Calculated properties

GaAs (gallium monoarsenide), complex formed by a tin substitutional on gallium and a silicon substitutional on arsenic, charge 0, atom: As with 3 Ga at 2.45 to 2.47 Å and 1 Sn at 2.61 Å, 2.6 Å from the defect by PBEsol ΔSCF on r²SCAN geometries (remark: such values missed their lab check; one k-point can split like atoms by about 0.3 eV) -> As 3d core-level binding energy shift from the defect-free crystal 0.15 eV
reaction CH4* → CH3* + H* on Si-terminated MnP-type RhSi(011) (axes b < a < c) precovered with 8.8 CH3 per nm², lateral cell area: 1.58 nm² by optB88-vdW//rev-vdW-DF2 (remark: the same calculation in rev-vdW-DF2 missed its lab check on clean surfaces' barriers; the layer rearranges into a lower form than its reference; the layer has a lower arrangement that the search missed; the barrier may be too high, as the path starts above the reactants' lowest state; counts from the reactant's rearranged layer; the top may be too high, as its layer is in a higher form than the reactant's; the search may have missed a lower arrangement of the layer; the barrier may be too low, as DFT didn't follow the whole path) -> barrier height from the adsorbed reactant to the transition state 2.07 eV
SiO2 on Si(001), model 2, Si dangling bond (backed by three Si, a model of the Pb1 centre) with added H near the interface, distance from interface 2 into the Si: 1.1 Å by HISS (remark: one site in one model; a lower structure may be missing; the same calculation in HSE06 missed its lab check) -> binding energy of H relative to a free H atom (positive if bound), charge state 0 before and after binding 3.37 eV, H binding energy with respect to the isolated atom, Fermi energy at the valence-band edge of Si (positive if binding is favourable) 3.22 eV, binding energy relative to an isolated H atom with the Fermi level at Si midgap (positive = bound) 3.37 eV, energy required to remove H as a free atom with EF at the bottom of the Si conduction band 3.37 eV
reaction RhCp(CO)2(g) + 25/4 O2(g) → Rh(s) + 5 CO2(g) + 2 CO(g) + 5/2 H2O(g) by CCSD(T) with measured sublimation enthalpies -> enthalpy change of the reaction at 298 K -27.19 eV